Simulation summary

rev-vdW-DF2 gives an ordered monolayer of the carboxylic acid C7H5F9O2 (R-COOH → RCOO* + ½ H2, R = 1H,1H,2H,2H-perfluorohexyl) on unmodified TiN (100) surface (2.8 molecules per nm², 1 per cell) a number of gauche defects in the chains of 0 per cell, an average number of bonds anchoring the adsorbate to the surface of 2 per molecule and a mean d(O_mol–Ti_surf) of 2.08 Å.
rev-vdW-DF2 predicts that an ordered monolayer of the alcohol C8H18O (R-OH → RO* + H*, R = octyl, H* on a surface anion) on bare SnO2(110) in the rutile structure (2.33 molecules per nm², 1 per cell) (remark: sensitive to the slab's thickness) has a number of gauche defects in the chains of 0 per cell, an average number of bonds anchoring the adsorbate to the surface of 1 per molecule and a bond distance between the adsorbate O and the surface Sn of 2.05 Å.
rev-vdW-DF2 gives an ordered monolayer of the amine C12H27N (R-NH2 → RNH2*, R = dodecyl) on bare TiO2(110) in the rutile structure (2.61 molecules per nm², 1 per cell) (remark: sensitive to the slab's thickness) a number of gauche defects in the chains of 0 per cell, an average number of bonds anchoring the adsorbate to the surface of 1 per molecule and a bond distance between the adsorbate N and the surface Ti of 2.29 Å.
rev-vdW-DF2 gives an ordered monolayer of the amine C4H11N (R-NH2 → RNH2*, R = butyl) on bare (10-10)-oriented ruthenium surface (4.36 molecules per nm², 1 per cell) a number of gauche defects in the chains of 0 per cell, an average number of bonds anchoring the adsorbate to the surface of 1 per molecule and a bond distance between the adsorbate N and the surface Ru of 2.20 Å.